Computed values

## indium yttrium oxide InYO2 in P6_3/mmc, at the lattice parameters of InBiO2
LDA results
near-Fermi-level density of states (DOS, window half-width ≈ 0.2 eV): 0.189 states/eV per atom

## HfNbCAl in P63mc
r2SCAN results
near-Fermi-level density of states (DOS, window half-width ≈ 0.2 eV): 0.295 states/eV per atom

## LuTi2Ga4 intermetallic in I4/mmm, uniaxial strain ε = +1.2% along [001]
rMS-RPBEl results
near-Fermi-level density of states (DOS, window half-width ≈ 0.2 eV): 0.785 states/eV per atom
energy difference ΔE with respect to the unstrained lattice: 1.320 meV/atom
uniaxial stress (tension positive): 1.974 GPa

## SiSn in P3m1, +1.2% isotropic strain within the (10-10) plane
HISS results
near-Fermi-level density of states (DOS, window half-width ≈ 0.2 eV): 0.087 states/eV per atom

## Ta2PtGa3 intermetallic in R-3m, at the lattice parameters of Ta2PtCu3
LDA results
near-Fermi-level density of states (DOS, window half-width ≈ 0.2 eV): 0.346 states/eV per atom

## yttrium tungsten boride YWB4 in P6/mmm
optB88-vdW results
near-Fermi-level density of states (DOS, window half-width ≈ 0.2 eV): 0.276 states/eV per atom

## Zr2Mo3Al intermetallic in R-3m, at the lattice parameters of Zr2V3Al
BEEF-vdW results
near-Fermi-level density of states (DOS, window half-width ≈ 0.2 eV): 0.788 states/eV per atom

## CdGa3 intermetallic in P4/mmm, at the lattice parameters of MgGa3
rSCAN results
near-Fermi-level density of states (DOS, window half-width ≈ 0.2 eV): 0.311 states/eV per atom
avg. Fermi velocity vF: 14.88 10⁵ m/s

## strontium calcium nitride SrCaN4 in C2, uniaxial strain ε = +2% along [010]
optB88-vdW results
near-Fermi-level density of states (DOS, window half-width ≈ 0.2 eV): 0.459 states/eV per atom

## barium iridium phosphide BaIr2P2 in I4/mmm, at the lattice parameters of BaIr2As2
rev-vdW-DF2 results
near-Fermi-level density of states (DOS, window half-width ≈ 0.2 eV): 0.571 states/eV per atom

## Cu2Ca2NAs in P-6m2
PBEsol results
near-Fermi-level density of states (DOS, window half-width ≈ 0.2 eV): 0.154 states/eV per atom

## L10 PtV, +1.5% isotropic strain within the (100) plane
OFR2 results
near-Fermi-level density of states (DOS, window half-width ≈ 0.2 eV): 0.694 states/eV per atom
avg. Fermi velocity vF: 4.538 10⁵ m/s
energy difference ΔE with respect to the unstrained lattice: 11.22 meV/atom
average in-plane stress (tensile positive): 8.801 GPa

## WRuCu2 in I4/mmm
SOGGA results
near-Fermi-level density of states (DOS, window half-width ≈ 0.2 eV): 0.550 states/eV per atom
avg. Fermi velocity vF: 5.006 10⁵ m/s

## Mo2SSeTe2 in Pm, at the lattice parameters of Ti2SSeTe2
MS-B86bl results
near-Fermi-level density of states (DOS, window half-width ≈ 0.2 eV): 0.433 states/eV per atom

## hexagonal close-packed Al, uniaxial strain ε = +0.8% along [0001]
HISS results
remark: doubtful: the k-mesh, or the interpolation on it, may be too coarse
near-Fermi-level density of states (DOS, window half-width ≈ 0.2 eV): 0.358 states/eV per atom

## perovskite FeSrO3, +3% isotropic strain within the (110) plane
r²SCAN+rVV10 results
near-Fermi-level density of states (DOS, window half-width ≈ 0.2 eV): 0.146 states/eV per atom
degree of spin polarisation around EF: 38.59 %
largest local spin magnetic moment μ_spin: 3.437 μ_B
experiment: unstrained FeSrO3 (cubic perovskite, Pm-3m): ordered moment 2.7 μB (for Fe, 77 K, stoichiometric, helical order)

## tin lead silicide Sn2PbSi in I-42d, uniaxial strain ε = +2% along [110]
r²SCAN+SOC results
near-Fermi-level density of states (DOS, window half-width ≈ 0.2 eV): 0.063 states/eV per atom

## AgCsAsCl6 in C2, uniaxial strain ε = -0.5% along [001]
HSE06 results
remark: doubtful: the average over energy may be far from the value at the Fermi level itself, and can even change the other way
near-Fermi-level density of states (DOS, window half-width ≈ 0.2 eV): 0.475 states/eV per atom

## ZrSi2-type HfGe2
HSEsol+SOC results
near-Fermi-level density of states (DOS, window half-width ≈ 0.2 eV): 0.272 states/eV per atom

## D022 Al3V in I4/mmm, shear strain of +6.75% between the [100] and [001] directions
PBEsol results
near-Fermi-level density of states (DOS, window half-width ≈ 0.2 eV): 0.251 states/eV per atom
avg. Fermi velocity vF: 2.014 10⁵ m/s
energy difference ΔE with respect to the unstrained lattice: 22.09 meV/atom
shearing stress: 7.298 GPa

## ruthenium palladium silicide RuPdSi2 in P4/mmm
r2SCAN results
near-Fermi-level density of states (DOS, window half-width ≈ 0.2 eV): 0.400 states/eV per atom
avg. Fermi velocity vF: 5.544 10⁵ m/s
orientationally averaged unscreened plasma frequency: 5.639 eV
ab-plane unscreened plasma frequency: 5.565 eV
c-axis unscreened plasma energy: 5.784 eV
mean ρ0 × λ over crystal directions: 11.48 10⁻¹⁶ Ω m²

## L10 MnNi in P4/mmm
r²SCAN+SOC results
near-Fermi-level density of states (DOS, window half-width ≈ 0.2 eV): 0.501 states/eV per atom
largest local spin magnetic moment μ_spin: 3.839 μ_B
maximum on-site orbital magnetic moment (absolute value): 0.047 μ_B

## AgNi4Zn5 in P4/mmm
HISS results
near-Fermi-level density of states (DOS, window half-width ≈ 0.2 eV): 0.227 states/eV per atom

## 1T-TiS2, shear strain of +1.2% between the [1-100] and [11-20] directions
GFN1-xTB (tight binding) results
near-Fermi-level density of states (DOS, window half-width ≈ 0.2 eV): 1.665 states/eV per atom
avg. Fermi velocity vF: 0.492 10⁵ m/s
energy difference ΔE with respect to the unstrained lattice: 0.354 meV/atom
shearing stress: 0.544 GPa